outward migration of atomic fluorine at the aluminum-terminated (100) surface of RuAl, the most weakly bound atom of an adsorbed layer of 5.6 F atoms/nm² (4 per cell), with the others left on the surface, from its most stable site 2.15 to 4.3 Å deep to that up to 2.15 Å deep / BEEF-vdW on rescaled rev-vdW-DF2 geometries (remark: not checked against measurements; the shallow and deep sites lie at nearly one depth; the saddle leads to a state with another adatom moved; not the effective barrier, as the route passes a lower minimum that would trap the atom) / transition-state energy relative to the initial state, excluding zero-point energy 0.12 eV